gallium mononitride, nearest-neighbor Al<sub>Ga</sub>–Sn<sub>Ga</sub> pair, charge +1, atom: Al with 4 N at 1.87 to 1.91 Å, part of the defect by r2SCAN ΔSCF (remark: such values missed their lab check, which had only other elements) → core-level Al 2p binding-energy shift (relative to Al on Ga's site at charge 0) 0.43 eV, initial-state part of the Al 2p shift (relative to Al on Ga's site at charge 0) 0.43 eV, final-state (screening) part of the Al 2p shift (relative to Al on Ga's site at charge 0) 0.00 eV
the first transition state in the aqueous cleavage of the Si-O bond of SiH(SiH3)2-OH (a cluster model of silicon) by OH⁻, 3 further explicit waters, etchant at 1 mol/L, associative path; at this point: Si-O forms by ωB97M-V/SMD//B3LYP-D4 → Si-O Wiberg bond order (bond to the leaving group) 0.73, intrinsic atomic orbital charge on the central Si 0.70 e, intrinsic atomic orbital charge on the leaving O -0.91 e, Si-O Wiberg bond order (forming bond) 0.07
monoclinic zirconium(IV) oxide in P2<sub>1</sub>/c, Ni<sub>Zr</sub> defect, charge -1, spin 1/2, about C1 symmetry, nucleus: Ni with 6 O at 1.86 to 2.19 Å, part of the defect and with the most spin by r2SCAN on HSE06 geometries (remark: transition-metal guests' couplings missed their lab check; the orbital term is left out, and may be large) → axial ⁶¹Ni hyperfine coupling b (A∥ = a + 2b) -62.0 MHz
low-density amorphous InGaZnO<sub>4</sub> (5.24 g/cm³) with one O atom replaced by Cl, Fermi level at E<sub>c</sub>, μ referenced to ½E[Cl<sub>2</sub>] and ½E[O<sub>2</sub>] by HSE06 (remark: a learned potential made the glass; not checked against measurements) → standard deviation over sites of the formation energy (charge +1) 0.26 eV